First-principles data

Formula; Space group; Method; Result
BaHg2F8; No. 97; r²SCAN shifted to the HSE06 gap; "ordinary refractive index at 589 nm 1.72; refractive index nc at 589 nm 1.87"
Ti2MnIr2CuAl2; No. 115; DFT (r2SCAN); "CIELAB lightness L* 77; CIELAB red-green coordinate a* -2; b* -1; colour coordinate C* (CIELAB) 2"
MnCo5Ga6; Immm; DFT (r2SCAN); "Mn 3d PDOS at EF (states/eV/Mn atom) 0.45; Co 3d PDOS at EF (states/eV/Co atom) 0.46; Ga 4s PDOS at EF (states/eV/Ga atom) 0.014; Ga 4p PDOS at EF (states/eV/Ga atom) 0.12"
KLiZrCl6; No. 163; r²SCAN+SOC; "SOC-induced valence-band spin splitting 0.00 meV; valence-band spin-splitting constant 0.00 eV Å; conduction-band spin splitting 0.00 meV; conduction-band spin-splitting coefficient α 0.00 eV Å"
Ir3Ga2Al; No. 123; DFT (r2SCAN); "elastic shear modulus 83.4 GPa; elastic modulus (E) 225 GPa; lateral contraction ratio ν 0.35; crystal density 15 g/cm3; bulk modulus under hydrostatic loading 248 GPa; universal anisotropy index A^U 0.10"
CaGa4O7; No. 15; DFT (r2SCAN); "bulk/shear modulus ratio 3.10; longitudinal sound velocity 6.07 km s⁻¹; vt 2.88 km s⁻¹; mean acoustic wave velocity 3.24 km s⁻¹; θ_Debye 405 K; lower limit of lattice thermal conductivity 1.2 W/m·K"
monoclinic praseodymium scandium borate; -; DFT (r2SCAN); "bulk/shear modulus ratio 3.01; longitudinal sound velocity 7.72 km s⁻¹; vt 3.71 km s⁻¹; mean acoustic wave velocity 4.17 km s⁻¹; θ_Debye 557 K; lower limit of lattice thermal conductivity 1.7 W/m·K"
Sc3IrO6; R-3; DFT (r2SCAN); "bulk/shear modulus ratio 3.06; longitudinal sound velocity 6.87 km s⁻¹; vt 3.28 km s⁻¹; mean acoustic wave velocity 3.69 km s⁻¹; θ_Debye 483 K; lower limit of lattice thermal conductivity 1.4 W/m·K"